| compound | space group | functional | result |
|---|---|---|---|
| Y₆Sb₃TeSe₂ | C2/m, no. 12 | MACE-MPA-0 (machine-learned potential) | shear modulus (Hill average) 34.94 GPa; Young's modulus (Hill average) 87.77 GPa; highest zone-centre vibration of the computed cell 174.7 cm⁻¹; energy of mixing from Y2SbTe and Y2SbSe in the P4/mmm structure -1.518 meV/atom; Poisson's ratio (Hill average) 0.256; longitudinal speed of sound in a polycrystal 4.266 km/s |
| Ta₄Rh₃Au | I4/mmm, no. 139 | PET-OMat-S (machine-learned potential) | shear modulus (Hill average) 81.13 GPa; Young's modulus (Hill average) 216.5 GPa; highest zone-centre vibration of the computed cell 207.2 cm⁻¹; energy of mixing from TaRh and TaAu in the P4/mmm structure 1.388 meV/atom; Poisson's ratio (Hill average) 0.334; longitudinal speed of sound in a polycrystal 4.555 km/s |